DFT results

| Crystal | Space group | Case | Theory | Remark | Result |
|---|---|---|---|---|---|
| α-quartz SiO$_{2}$ | P3$_{2}$21, trigonal | S replacing O next to the O self-interstitial (S$_{\mathrm{O}}$–O$_{\mathrm{i}}$), charge -2, atom: S with 1 Si at 1.97 Å, part of the defect | r²SCAN | - | Bader charge of S (ground state) -1.36 e |
| wurtzite ZnO | P63mc | S on O's site next to a vacancy of O, charge 0, atom: S with 4 Zn at 2.24 to 2.27 Å, part of the defect | r²SCAN | - | Bader charge of S (ground state) -0.97 e |
| bare (111)-oriented copper surface | - | S atom (bonded to 2 O, and to Cu of the surface) of intact adsorbed SO2, coverage 1.14 per nm² | r2SCAN on r2SCAN+rVV10 geometries | - | Bader charge of S (ground state) 1.59 e; Bader charge of S (with the core hole, counting its charge) 1.11 e; adsorbate's gain of Bader electrons with the core hole (which overstates the charge transfer) 0.87 |
| p(2×2)-O/Ir(111) (0.25 ML, fcc hollow) | - | S atom (bonded to 3 Ir of the surface) of reacted COS (split into CO (on Ir) and S (on Ir)), coverage 0.98 per nm² | r2SCAN on r2SCAN+rVV10 geometries | other products may be lower | Bader charge of S (ground state) -0.15 e; Bader charge of S (with the core hole, counting its charge) -0.26 e; adsorbate's gain of Bader electrons with the core hole (which overstates the charge transfer) 1.11 |
| Si | Fd-3m | S on Si's site at the coherent twin boundary on (111), charge 0 | r2SCAN (VASP) | - | Bader charge of S (on the site nearest the fault plane) -1.0 e; shortest S-Si distance (on the site nearest the fault plane) 2.449 Å; displacement of S off its site (on the site nearest the fault plane) 0.00 Å; Bader charge of S (far from the fault) -1.0 e; shortest S-Si distance (far from the fault) 2.438 Å; displacement of S off its site (far from the fault) 0.01 Å |
| SiC | P6$_{3}$mc, hexagonal | one S atom replacing one Si atom at the (3,1)-type single Shockley SF on (0001), 4H polytype, Zhdanov numbers counted towards the Si face, charge 0 | r2SCAN (VASP) | - | Bader charge of S (on the site nearest the fault plane) 0.1 e; shortest S-C distance (on the site nearest the fault plane) 1.801 Å; displacement of S off its site (on the site nearest the fault plane) 0.55 Å; Bader charge of S (far from the fault) 0.3 e; shortest S-C distance (far from the fault) 1.804 Å; displacement of S off its site (far from the fault) 0.25 Å |
| Mo | Im$\bar{3}$m, cubic | S bound to a monovacancy, S next to 13 Mo | r²SCAN | - | Bader charge of S -1.03 e; Bader volume of S 16.2 Å³ |
| Ru | P6$_{3}$/mmc, hexagonal | S_Ru at the (0001) I1 stacking fault | r²SCAN | - | Bader charge of S (on the site nearest the fault plane) -0.58 e; distance from S to its nearest atom (on the site nearest the fault plane) 2.371 Å; Bader charge of S (far from the fault) -0.55 e; distance from S to its nearest atom (far from the fault) 2.366 Å; relaxation volume (far from the fault) 1.6 Å³ |
| hydroxyl-covered monoclinic HfO$_{2}$($\bar{1}$11) with OH densities of 2.3 nm⁻² (terminal) and 2.3 nm⁻² (bridging) | - | S atom (bonded to H and C, and to Hf of the surface; donating an H bond to O) of intact adsorbed MeSH, coverage 0.76 per nm² | r2SCAN on r2SCAN+rVV10 geometries | - | Bader charge of S (ground state) -0.18 e; Bader charge of S (with the core hole, counting its charge) -0.13 e; adsorbate's gain of Bader electrons with the core hole (which overstates the charge transfer) 0.22 |
| tungstenite (WS$_{2}$) | P6$_{3}$/mmc, hexagonal | C replacing S next to a W-site vacancy (CS–VW), 2H polytype, at the measured lattice, charge 0 | r²SCAN | - | Bader charge of S (one atom 4.4 Å from the defect's centre) -0.67 e; Bader charge of S (one atom 4.7 Å from the defect's centre) -0.70 e |
| hydroxylated m-ZrO$_{2}$($\bar{1}$11) at a bridging OH coverage of 4.5 nm⁻² | - | S atom (in C2H5S; bonded to C, and to Zr of the surface; accepting 2 H bonds from O) of reacted EtSH (split into C2H5S (on Zr) and H (on O)), coverage 0.75 per nm² | r2SCAN on r2SCAN+rVV10 geometries | other products may be lower | Bader charge of S (ground state) -0.61 e; Bader charge of S (with the core hole, counting its charge) -0.34 e; adsorbate's gain of Bader electrons with the core hole (which overstates the charge transfer) 0.31 |
| a-Al$_{2}$O$_{3}$ functionalized with OH at 7.2 groups/nm² | - | S atom (bonded to O of the surface; accepting 2 H bonds from O) of adsorbed atomic S, coverage 0.90 per nm² | r2SCAN on r2SCAN+rVV10 geometries | one small patch, and a learned potential made the glass; the surface is metastable, as it has a lower form; at best metastable, as a reacted form is lower | Bader charge of S (ground state) -0.18 e |